Simulation summary

| compound | space group | system | method | remark | formation energy E_f [eV] | experiment |
|---|---|---|---|---|---|---|
| SnGeSiN4 | Pm | neutral Si-on-Sn antisite (site 1 of 2), 28-atom cell, from the pure elements | r2SCAN meta-GGA | - | -4.20 | - |
| triclinic GaAl5As4Sb2 | P1 | neutral arsenic antisite on the aluminum site (As_Al) (site 3 of 5), 24-atom cell, μ_i = μ_i(pure element) | PBE+D3(BJ) | doubtful: it includes the strain energy of another functional's geometry | 2.00 | - |
| rhombohedral PbCdTe2 | R-3m | neutral lead antisite on the tellurium site (Pb_Te), 28-atom cell, μ_i = μ_i(pure element) | DFT-LDA | - | 1.45 | - |
| beta-silicon nitride | - | neutral nitrogen interstitial (N_i), supercell size: 28 atoms, chemical potential limit: N-rich | DFT (PBEsol) | doubtful: it includes the strain energy of another functional's geometry | 4.79 | - |
| VPt2Si3 | Pmc21 | neutral Pt vacancy (next to 2 Pt, 5 Si and 3 V), 24-atom cell, from the pure elements | PET-OMat-S (machine-learned potential) | - | 2.40 | - |
| trigonal TiMoSeTe3 | P3m1 | neutral selenium monovacancy (V_Se), 24-atom cell, μ_i = μ_i(pure element) | rev-vdW-DF2 | - | 1.89 | - |
| monoclinic HgZn4Te5 | Cm | neutral mercury antisite on the zinc site (Hg_Zn) (site 1 of 4), 30-atom cell, μ_i = μ_i(pure element) | vdW-DF | doubtful: it includes the strain energy of another functional's geometry | 0.90 | - |
| tetragonal Ca4PBiO | I4mm | neutral phosphorus interstitial (P_i), 35-atom cell, μ_i = μ_i(pure element) | vdW-DF-cx | doubtful: it includes the strain energy of another functional's geometry | 0.81 | - |
| hexagonal tungsten disilicide | - | neutral silicon monovacancy (V_Si), supercell size: 27 atoms, chemical potential limit: Si-rich | DFT (PBE) | - | 0.96 | - |
| Hf3TiO8 | I-42m | neutral O vacancy (3-fold site), 24-atom cell, from the pure elements | DFT-LDA | - | 6.57 | - |
| trigonal InGaAlAs3 | P3m1 | neutral gallium antisite on the aluminum site (Ga_Al), 24-atom cell, μ_i = μ_i(pure element) | rVV10 | doubtful: it includes the strain energy of another functional's geometry | 0.38 | - |
| rhombohedral Ga7AlP2As6 | R3 | neutral aluminum antisite on the gallium site (Al_Ga) (site 2 of 3), 32-atom cell, μ_i = μ_i(pure element) | DFT (PBEsol) | - | -0.26 | - |
| Mg4SiGe | P4/mmm | neutral Ge vacancy, 24-atom cell, from the pure elements | DFT (PBE) | - | 2.29 | - |
| alpha-iron | - | neutral iron vacancy (V_Fe), 32-atom cell, μ_i = μ_i(pure element) | MEAM (force field) | - | 1.85 | Fe (Im-3m): vacancy formation energy 154 kJ/mol |
| cubic V2MoRu | Fm-3m | neutral ruthenium monovacancy (v_Ru), 32-atom cell, μ_i = μ_i(pure element) | r2SCAN meta-GGA | - | 4.00 | - |
| alpha-LiH2N | I-4 | neutral H vacancy (site 1 of 2), 64-atom cell, from the pure elements | PET-OMat-S+D3(BJ) (machine-learned potential) | - | 2.40 | - |
| InAl2N3 | P3m1 | neutral In vacancy (site 1 of 2), 36-atom cell, from the pure elements | SevenNet-l3i5 (machine-learned potential) | - | 5.49 | - |
| tetragonal diiron boride (Fe2B) | I4/mcm | neutral boron antisite on the iron site (B_Fe), supercell size: 24 atoms, chemical potential limit: Fe-rich | MACE-MPA-0 (machine-learned potential) | - | 2.54 | - |
| WGeSi | I4mm | neutral Si vacancy, 27-atom cell, from the pure elements | PET-OMat-S (machine-learned potential) | - | 1.55 | - |
| zinc blende cadmium selenide | - | neutral cadmium monovacancy (V_Cd), supercell size: 32 atoms, chemical potential limit: Se-rich | DFT (PBEsol) | - | 2.17 | - |
| α-cesium chloride | - | neutral oxygen interstitial defect (O_i), supercell size: 32 atoms, chemical potential limit: Cs-rich | DFT (PBEsol) | - | 1.00 | - |
| trigonal WTaS3Se | P3m1 | neutral sulfur antisite on the tungsten site (S_W), 24-atom cell, μ_i = μ_i(pure element) | PBE+D3(BJ) | - | 5.29 | - |
| C | R-3m | neutral C interstitial, 36-atom cell, from the pure elements | LCBOP (force field) | doubtful: it includes the strain energy of another functional's geometry | 9.58 | - |
| TaNbMoSi6 | P2 | neutral Nb vacancy, 36-atom cell, from the pure elements | PET-OMAD-S (machine-learned potential) | - | 3.61 | - |
| CrB-type nickel monoboride | - | neutral boron monovacancy (V_B), supercell size: 24 atoms, chemical potential limit: B-rich | r2SCAN meta-GGA | - | 0.20 | - |
| monoclinic SnGe2Si7 | Cm | neutral germanium monovacancy (V_Ge) (next to 4 Si), 30-atom cell, μ_i = μ_i(pure element) | SevenNet-l3i5 (machine-learned potential) | - | 2.79 | - |
| inverse spinel MgGa2O4 | Imma | neutral Ga-on-Mg antisite, 28-atom cell, from the pure elements | vdW-DF2 | doubtful: it includes the strain energy of another functional's geometry | 4.66 | - |
| cubic lanthanum hexaboride (LaB6) | Pm-3m | neutral lanthanum interstitial (La_i), supercell size: 28 atoms, chemical potential limit: La-rich | DFT-LDA | doubtful: it includes the strain energy of another functional's geometry | 9.46 | - |
| HfTiC2 | R-3m | neutral C vacancy, 28-atom cell, from the pure elements | DFT (PBEsol) | doubtful: it includes the strain energy of another functional's geometry | 0.99 | - |
| monoclinic Sc2AlN3 | P21/m | neutral scandium monovacancy (V_Sc) (site 1 of 2), 24-atom cell, μ_i = μ_i(pure element) | r2SCAN meta-GGA | - | 9.93 | - |
| 2H-tungsten diselenide | P63/mmc | neutral tungsten monovacancy (V_W), supercell size: 24 atoms, chemical potential limit: Se-rich | AM05 | doubtful: it includes the strain energy of another functional's geometry | 3.20 | - |
| Sb2STe2 | R3m | neutral Sb vacancy (3-fold site), 35-atom cell, from the pure elements | PBE+D3(BJ) | - | 1.68 | - |